Simulation summary

[r²SCAN+rVV10] amorphous SiO2 with 4.1 OH per nm², reaction O-H* + HfCp2Me2 → O-Hf(C5H5)2Me* + CH4 (HfCp2Me2 = bis(cyclopentadienyl)dimethylhafnium) at a full inhibitor layer of bis(dimethylamino)dimethylsilane (bound by SiMe2(NMe2)2 + H* → SiC4H12N* + C2H7N; 2.1 per nm²), 1.45 nm² cell (remark: not checked against measurements; one patch of a glass that a learned potential made; the slab has a lower form): transition-state level, with the zero of energy at the separated reactants = 0.63 eV, activation energy E_a referenced to the adsorbed state = 1.47 eV, ΔE_TS = E_TS(with inhibitor) − E_TS(without inhibitor), best site on each surface = 1.37 eV, ΔE_r for forming the adsorbed products from the non-interacting reactants = -1.05 eV, reaction energy from the separated reactants to the separated products = -1.62 eV